NbPt2 (Immm), (101) surface by learned potential, on a structure that it relaxed and DFT didn't -> E_ads of NH3 (MLIP energy and geometry, no DFT relaxation) -1.41 eV